Simulation summary

Within PBEsol + Landauer transport, Co at the (10-13)[1-210] symmetric tilt grain boundary in hcp Ru (substituting for Ru, 2.25 solute atoms per nm²) (remark: the same calculation in r2SCAN missed its lab check on pure metals' clean boundaries; the functionals differ widely on the added resistance; what a magnetic solute adds depends strongly on the functional; the functionals differ on the solute's moment; may not be converged; its magnetic state is unsure) is found to have a specific resistance of one spin channel alone (spin up) of 0.666 fΩ m² and a specific resistance of one spin channel alone (spin down) of 0.666 fΩ m².